Calculated properties

1. Ni2AuCu [I-4m2], neutral Au-on-Ni antisite (site 1 of 2), 32-atom cell, from the pure elements: SevenNet-0 (machine-learned potential) E_form 0.29 eV